With PBEsol, we obtain for Ni₃Cd (I4/mmm, no. 139) a B_0 of 173 GPa. Calculations on Sc₂Al (P6₃/mmc, no. 194) with rSCAN yield a density of states N(E) averaged over approximately E_F ± 0.2 eV of 1.209 states/eV per atom. Calculations on Ba₃Ni (Cmmm, no. 65) with PBEsol yield a calculated E_gap of 0.00 eV. Calculations on C₆H₂₀Cl₂N₂O₁₀ (C2/c, no. 15) (under 1.5 GPa pressure) with HSE06+D3(BJ) yield a calculated E_gap of 7.81 eV. With PBEsol, we obtain for MgCd2Zn3Te6 (Cm) a formation energy per atom of -0.44 eV per atom. With v2-sregTM, we obtain for Cd4Cu2S5O (C2/m) (at 5 GPa) a calculated E_gap of 0.00 eV. With PBEsol, we obtain for double perovskite Cs₂AgAuCl₆ (I4/mmm, no. 139) a m_e* of 0.27 m0. With PBEsol, we obtain for Pd₂PtCd₂O₈ (C2/m, no. 12) an atomic volume of 12.5 Å^3/atom. With r2SCAN+D3(BJ), we obtain for LiAuBr2 (R-3m) a reciprocal of the direction-averaged inverse hole effective mass of 1.342 m0. Calculations on MoMnAs (P4/nmm, no. 129) with PBEsol (remark: not the ground state) yield a formation energy per atom of -0.02 eV per atom. With TASK, we obtain for BaAl₂SnO₆ (P4/mmm, no. 123) a calculated minimum direct band gap of 0.357 eV. With r2SCAN, we obtain for Sn₃Ge₅ (P-43m, no. 215) a density of states N(E) averaged over approximately E_F ± 0.2 eV of 0.044 states/eV per atom. Calculations on Cu₃Ag₃Sn₂In₂ (Pm, no. 6) with PBEsol yield a formation energy per atom of 0.04 eV per atom. Calculations on Y₅ScSb₆ (C2/m, no. 12) with PET-OMat-S (machine-learned potential) yield a formation energy per atom of -1.12 eV per atom. With rVV10, we obtain for Mn₃Sn (Fm-3m, no. 225) (-4.5% uniaxial deformation along [001]) (remark: not the ground state; doubtful) a magnetic moment of 0.25 μB/atom. Calculations on Ag₉Cu (C2/m, no. 12) (under 8 GPa pressure) with PBEsol yield an atomic volume of 15.3 Å^3/atom. Calculations on Hf₃Pd₂Al₃ (P-62m, no. 189) with HSE06 yield a formation energy per atom of -0.62 eV per atom. With HSE06, we obtain for Li₂PbGeS₃Se (Cc, no. 9) a theoretical density of 4.452 g/cc, a ⟨d_NN⟩ of 2.370 Å, a lattice constant a of 9.305 Å, a b of 9.388 Å, a c-axis length of 8.010 Å and an angle β between the conventional lattice vectors a and c of 91.00 deg. Calculations on PtAl₃ (P6₃/mmc, no. 194) with WC (remark: doubtful) yield a density of states N(E) averaged over approximately E_F ± 0.2 eV of 0.464 states/eV per atom. With r2SCAN, we obtain for HfWO₅ (C2/m, no. 12) (Cm-ordered, unlike-pair fraction 71%) an atomic volume of 14.1 Å^3/atom. With HSE06, we obtain for CuInSi₂O₆ (R3, no. 146) (+1% (0001) biaxial strain) a m_e* of 0.36 m0. With r2SCAN, we obtain for Fe2AsTe (P63/mmc) (remark: doubtful: it relaxed to a cell whose proportions differ from the given one's by over 8%) a calculated E_gap of 0.00 eV. Calculations on La₂Ag₂Cu (C2/m, no. 12) with r2SCAN+SOC yield a density of states N(E) averaged over approximately E_F ± 0.2 eV of 0.762 states/eV per atom. Calculations on Al₂CS (P-4m2, no. 115) with HSE06 yield a m_e* of 0.26 m0.